{"compound": "aqueous conversion of [WF(OH)4(H2O)]⁻ (octahedral, triplet) to [WF(OH)4]⁻ (trigonal bipyramidal, triplet)", "system": "mass-balanced with liquid-phase water", "method": "LC-ωPBE-D3(BJ)/SMD//B3LYP-D4 with no outer waters", "remark": "not checked against measurements", "change in standard Gibbs free energy at 25 °C [kJ/mol]": -2.6}
{"compound": "aqueous conversion of [Cu(C9H6NO)(H2O)4]⁺ (octahedral, doublet, ligand bound by 1 phenolic O and 1 ring N) to [Cu(C9H6NO)(H2O)3]⁺ (square pyramidal, doublet, ligand bound by 1 phenolic O and 1 ring N)", "system": "balanced by liquid water; ligand, in any protonation state: 8-hydroxyquinolinate", "method": "LC-ωPBE-D3(BJ)/SMD//B3LYP-D4 with no outer waters", "remark": "not checked against measurements", "change in standard Gibbs free energy at 25 °C [kJ/mol]": -5.8}